[an optimally tuned hybrid with spin-orbit coupling] MgBe3Po2Te2 [P3m1]: theoretical VBM–CBM gap = 1.37 eV
[DFT-HSE06] monoclinic Li2ZnGeS4 [Pc, monoclinic]: theoretical VBM–CBM gap = 3.90 eV [lab value: band gap 3.49 eV (β, monoclinic)]